Formula, Case, Theory, Remark, Result
amine-functionalized monoclinic HfO2(001) bearing 3.8 bridging NH2 and 3.8 bridging OH groups per square nanometer, "HfCl4 adsorbed on a full inhibitor layer of aniline (bound by aniline + NH2* → C6H6N* + NH3; 3.8 per nm²), less one molecule per cell,, A = 1.06 nm² per cell", transition-state theory on r2SCAN+rVV10, not checked against measurements; the slab has a lower form; with estimated vibrations, Arrhenius activation energy of molecular desorption at 250 °C 1.97 eV; log10 of the pre-exponential factor for molecular desorption in s⁻¹ at 250 °C 18.3; log10(k_des/s⁻¹) for molecular desorption at 150 °C -5.2; log10(k_des/s⁻¹) for molecular desorption at 250 °C -0.7; log10(k_des/s⁻¹) for molecular desorption at 350 °C 2.3
clean TiN(100) surface, "TiBr4 adsorbed on a full inhibitor layer of aniline (bound by aniline → C6H6N* + ½ H2; 4.5 per nm²), less one molecule per cell,, A = 1.78 nm² per cell", transition-state theory on optB88-vdW//r2SCAN+rVV10, not checked against measurements; with estimated vibrations, Arrhenius activation energy of molecular desorption at 400 °C 0.62 eV; log10(k_des/s⁻¹) for molecular desorption at 250 °C 10.8; log10(k_des/s⁻¹) for molecular desorption at 400 °C 12.2; log10(k_des/s⁻¹) for molecular desorption at 550 °C 13.0